Computed values

BaHo2PdO5 in P4/mbm, No. 127 by r2SCAN shifted to the HSE06 gap (remark: 4f levels left out) => onset of direct absorption at 1 per μm 4.05 eV, calculated onset above band gap 0.20 eV, onset of direct absorption at 10 per μm 4.33 eV, direct absorption at 589 nm 0.00 per μm, efficiency of an ideal solar cell 0.5 μm thick by direct absorption 0.0 %
RbAgMoO4 in P21/m, No. 11 by r2SCAN shifted to the HSE06 gap => onset of direct absorption at 1 per μm 4.24 eV, calculated onset above band gap 0.07 eV, onset of direct absorption at 10 per μm 4.85 eV, direct absorption at 589 nm 0.00 per μm, efficiency of an ideal solar cell 0.5 μm thick by direct absorption 0.0 %